[r²SCAN] orthorhombic Cu₅P₂ (110) in No. 72, 10.2 Å film: density of states within about 0.2 eV of the Fermi energy = 0.377 states/eV per atom